DFT results

At the DFT (PBEsol) level, Al4As3Sb [Pmm2] (remark: doubtful) shows a hole mass (harmonic mean over directions) of 0.356 m_e.
At the DFT (PBEsol) level, Zr2SnGeO8 [Cmmm, no. 65] shows a hole mass (harmonic mean over directions) of 1.756 m_e, a shear modulus (Hill average) of 98.78 GPa, a Young's modulus (Hill average) of 255.6 GPa, a Poisson's ratio (Hill average) of 0.294 and a longitudinal speed of sound in a polycrystal of 7.587 km/s.
At the r2SCAN meta-GGA level, BaVF6 [R-3m] (remark: doubtful) shows a hole mass (harmonic mean over directions) of 8.398 m_e and a largest spin moment on one atom of 0.840 μB.
According to DFT (PBEsol), Pb2Zn2S3Te [P3m1, no. 156] (remark: doubtful: the gap is so narrow that the bands may be inverted) has a hole mass (harmonic mean over directions) of 0.342 m_e.
At the DFT (PBEsol) level, In2Al2PSb3 [P-4m2, no. 115] shows a hole mass (harmonic mean over directions) of 0.102 m_e, a shear modulus (Hill average) of 26.98 GPa, a Young's modulus (Hill average) of 69.25 GPa, an elastic constant C11 of 95.16 GPa and an elastic constant C12 of 23.75 GPa.
According to BLYP, CsLiCuAgBr4 [C2, no. 5] has a hole mass (harmonic mean over directions) of 1.380 m_e, a highest zone-centre vibration of the computed cell of 299.1 cm⁻¹ and an energy of mixing from CsLiCu2Br4 and CsLiAg2Br4 in the I222 structure of 1.801 meV/atom.
At the DFT (PBEsol) level, K3H2Cl [P-3m1, no. 164] (remark: doubtful) shows a hole mass (harmonic mean over directions) of 5.124 m_e.
According to WC, HfAuGa [F-43m, no. 216] has a hole mass (harmonic mean over directions) of 0.762 m_e.
According to DFT (PBEsol), CsKH2 [R3m, no. 160] has a hole mass (harmonic mean over directions) of 0.777 m_e, a shear modulus (Hill average) of 8.02 GPa, a Young's modulus (Hill average) of 19.73 GPa, an elastic constant C11 of 22.24 GPa and an elastic constant C12 of 8.32 GPa.
At the r2SCAN+D3(BJ) level, Ga3BP3Sb [Amm2, no. 38] shows a hole mass (harmonic mean over directions) of 0.217 m_e.
According to AK13, Cd4SeO3 [P-43m, no. 215] has a hole mass (harmonic mean over directions) of 0.371 m_e.
According to r2SCAN+D3(BJ)-ATM, Zn3Ta2O8 [Cmce] (remark: doubtful) has a hole mass (harmonic mean over directions) of 2.701 m_e.
At the optB86b-vdW level, BeHg2Te3 [Cmc21, no. 36] shows a hole mass (harmonic mean over directions) of 0.110 m_e.
At the MGGAC level, BaSrTe2 [R3m, no. 160] shows a hole mass (harmonic mean over directions) of 0.484 m_e.
At the r2SCAN meta-GGA level, RbZnP [P-6m2, no. 187] shows a hole mass (harmonic mean over directions) of 0.260 m_e.
At the MVS level, HgZn5S5Se [P3m1, no. 156] shows a hole mass (harmonic mean over directions) of 0.581 m_e.